r2SCAN+rVV10 shifted to the HSE06 gap predicts that RbNa2CuS2 (I4/mmm) has a RI at 589 nm (polarization ⊥ c) of 1.87 and a nc(589 nm) of 2.04.
r2SCAN+rVV10 shifted to the HSE06 gap gives Tl2Sc2PaS6 (C2/m) a refractive index at 589 nm for light polarized at 3° to a of 2.32, a refractive index nb at 589 nm of 2.32 and a 589 nm index of refraction with vibration direction nearly normal to (001) of 2.50.
r2SCAN shifted to the HSE06 gap gives trigonal BaO6TeTi (P312, trigonal) a RI at 589 nm (polarization ⊥ c) of 1.97 and a nc(589 nm) of 1.88.
r2SCAN shifted to the HSE06 gap predicts that alpha-AgSO4 (C2/c) has a refractive index nb at 589 nm of 2.60, a refractive index along c* at a wavelength of 589 nm of 2.88 and a refractive index n along [100] at λ = 589 nm of 9.10.
r2SCAN shifted to the HSE06 gap predicts that tetragonal CaF8Li2Nb (I-4, tetragonal) has a RI at 589 nm (polarization ⊥ c) of 1.53 and a nc(589 nm) of 1.55.
r2SCAN+rVV10 shifted to the HSE06 gap gives orthorhombic Sc2Se4Sr (Cmcm, orthorhombic) a refractive index n along [100] at λ = 589 nm of 3.11, a refractive index nb at 589 nm of 3.05 and a nc(589 nm) of 3.06.
r2SCAN shifted to the HSE06 gap+SOC gives orthorhombic BiSbSe3 (Pnma, orthorhombic) a refractive index n along [100] at λ = 589 nm of 4.45, a refractive index nb at 589 nm of 4.88 and a nc(589 nm) of 5.08.
r2SCAN+rVV10 shifted to the HSE06 gap predicts that monoclinic At2Ba3O2 (C2/m, monoclinic) has a n(589 nm) for E ⊥ bc of 2.00, a refractive index nb at 589 nm of 2.06 and a nc(589 nm) of 2.11.
r2SCAN+rVV10 shifted to the HSE06 gap gives BaCu2SnSeS3 (P1) an index of refraction at 589 nm along a principal axis tilted 31° from b of 2.54, a refractive index at 589 nm for light polarized at 25° to a of 3.05 and a refractive index n for 589 nm light polarised at 11° to the c axis of 3.21.
r2SCAN shifted to the HSE06 gap predicts that monoclinic O4PuRb (P2_1/c, monoclinic) has a refractive index at 589 nm for light polarized at 24° to a of 2.09, a refractive index nb at 589 nm of 2.18 and a refractive index n for 589 nm light polarised at 25° to the c axis of 2.22.
r2SCAN+rVV10 shifted to the HSE06 gap predicts that rhombohedral AgBa2N (R3m, rhombohedral) has a RI at 589 nm (polarization ⊥ c) of 3.32 and a nc(589 nm) of 4.55.
r2SCAN shifted to the HSE06 gap+SOC gives trigonal BiCsI6Mg (P312, trigonal) a RI at 589 nm (polarization ⊥ c) of 2.48 and a nc(589 nm) of 2.30.
r2SCAN+U shifted to the HSE06 gap predicts that monoclinic K2NiO6Pd2 (C2/m, monoclinic) has a refractive index along c* at a wavelength of 589 nm of 2.17, a refractive index at 589 nm for light polarized at 3° to a of 2.61 and an index of refraction at 589 nm along a principal axis tilted 3° from b of 2.62.
r2SCAN shifted to the HSE06 gap gives tetragonal potassium uranate (I4/mmm, tetragonal) a RI at 589 nm (polarization ⊥ c) of 1.87 and a nc(589 nm) of 1.88.
r2SCAN+rVV10 shifted to the HSE06 gap predicts that trigonal Mg5STe4 (P3m1, trigonal) has a RI at 589 nm (polarization ⊥ c) of 2.34 and a nc(589 nm) of 2.38.
r2SCAN+U shifted to the HSE06 gap gives monoclinic ClFe3Na2O14P4Rb (C2/c, monoclinic) a refractive index n for 589 nm light polarised at 4° to the c axis of 1.67, a refractive index (589 nm, nearly ⊥ bc plane) of 1.69 and a refractive index nb at 589 nm of 1.70.
r2SCAN shifted to the HSE06 gap predicts that monoclinic AsBrCaO2 (P2_1/m, monoclinic) has a refractive index at 589 nm for light polarized at 30° to a of 1.90, a refractive index n for 589 nm light polarised at 16° to the c axis of 1.98 and a refractive index nb at 589 nm of 2.05.
r2SCAN+rVV10 shifted to the HSE06 gap predicts that C16H16Np (P21/c) has a refractive index nb at 589 nm of 1.95, a refractive index n for 589 nm light polarised at 3° to the c axis of 1.95 and a refractive index (589 nm, nearly ⊥ bc plane) of 2.01.
r2SCAN shifted to the HSE06 gap predicts that monoclinic BBaLaS4 (P2_1/m, monoclinic) has a refractive index n for 589 nm light polarised at 54° to the c axis of 2.44, a refractive index nb at 589 nm of 2.45 and a refractive index at 589 nm for light polarized at 35° to a of 2.50.
r2SCAN shifted to the HSE06 gap gives tetragonal CuLiNp2O2Se2 (P-4m2, tetragonal) a RI at 589 nm (polarization ⊥ c) of 2.94 and a nc(589 nm) of 2.73.
r2SCAN+rVV10 shifted to the HSE06 gap predicts that monoclinic C4H12Br4PtS2 (P2_1/c, monoclinic) has a refractive index at 589 nm for light polarized at 33° to a of 2.12, a refractive index nb at 589 nm of 2.17 and a refractive index n for 589 nm light polarised at 12° to the c axis of 2.24.
r2SCAN+U shifted to the HSE06 gap predicts that Fr2TlFeO4 (I-4) has a RI at 589 nm (polarization ⊥ c) of 2.20 and a nc(589 nm) of 2.13.
r2SCAN shifted to the HSE06 gap gives monoclinic IMoNaO6 (P2_1, monoclinic) a refractive index nb at 589 nm of 1.99, a refractive index n for 589 nm light polarised at 27° to the c axis of 2.07 and a refractive index at 589 nm for light polarized at 14° to a of 2.15.
r2SCAN shifted to the HSE06 gap+SOC predicts that RbBiSnBr6 (P312) has a RI at 589 nm (polarization ⊥ c) of 2.25 and a nc(589 nm) of 2.20.
r2SCAN+rVV10 shifted to the HSE06 gap gives monoclinic Ce2NpS6Tl3 (C2/m, monoclinic) a refractive index along c* at a wavelength of 589 nm of 2.53, a refractive index n along [100] at λ = 589 nm of 2.66 and a refractive index nb at 589 nm of 2.66.
r2SCAN+rVV10 shifted to the HSE06 gap predicts that orthorhombic Fr2Pt3S4 (Fmmm, orthorhombic) has a refractive index n along [100] at λ = 589 nm of 2.71, a refractive index nb at 589 nm of 2.72 and a nc(589 nm) of 2.57.
r2SCAN+rVV10 shifted to the HSE06 gap gives monoclinic CsGeS4Y (P2_1/m, monoclinic) a refractive index n for 589 nm light polarised at 35° to the c axis of 2.22, a refractive index nb at 589 nm of 2.26 and a refractive index at 589 nm for light polarized at 16° to a of 2.33.
r2SCAN shifted to the HSE06 gap gives orthorhombic La2N5NbTi (Cmc2_1, orthorhombic) a refractive index n along [100] at λ = 589 nm of 3.60, a refractive index nb at 589 nm of 3.33 and a nc(589 nm) of 3.17.
r2SCAN shifted to the HSE06 gap predicts that tetragonal Bi2O4PoSe (P4/mmm, tetragonal) has a RI at 589 nm (polarization ⊥ c) of 3.88 and a nc(589 nm) of 3.28.
r2SCAN+U+rVV10 shifted to the HSE06 gap gives trigonal Br9K3Mn2Sn (P-3m1, trigonal) a RI at 589 nm (polarization ⊥ c) of 2.03 and a nc(589 nm) of 2.06.
r2SCAN+U+rVV10 shifted to the HSE06 gap predicts that monoclinic HMoO2 (P2_1/m, monoclinic) has a n(589 nm) for E ⊥ bc of 2.10, a refractive index nb at 589 nm of 2.19 and a nc(589 nm) of 2.21.
r2SCAN+rVV10 shifted to the HSE06 gap gives trigonal Pt2RbS3 (P-3m1, trigonal) a RI at 589 nm (polarization ⊥ c) of 3.38 and a nc(589 nm) of 2.49.